Calculated properties

With DFT-LDA, we obtain for Ni2PBr (R3m) a net magnetic moment μ of 0.1 μ_B/atom.

Calculations on Fe<sub>4</sub>LaSr<sub>2</sub>O<sub>8</sub> (#65) with r2SCAN meta-GGA yield a net magnetic moment μ of 0.1 μ_B/atom.

With DFT (PBE), we obtain for PdCoF<sub>4</sub> (#65) (remark: doubtful: the run may have ended in a false, metastable or unconverged electronic or spin state) a net magnetic moment μ of 0.2 μ_B/atom.

Calculations on CoRu<sub>3</sub> (#44) (-3% strain applied along the [010] axis) with DFT-LDA yield a net magnetic moment μ of 0.1 μ_B/atom.

Calculations on GaGdO<sub>3</sub> (#161) with WC yield a net magnetic moment μ of 1.4 μ_B/atom.

With r2SCAN+rVV10, we obtain for Mn<sub>3</sub>LiKO<sub>6</sub> (#5) a net magnetic moment μ of 0.5 μ_B/atom.

Calculations on NiP<sub>2</sub>GeSe<sub>6</sub> (#5) with DFT-LDA yield a net magnetic moment μ of 0.2 μ_B/atom.

With DFT (PBE), we obtain for VHfTaS6 (P3m1) (+2% uniaxial strain along [1-100]) a net magnetic moment μ of 0.1 μ_B/atom.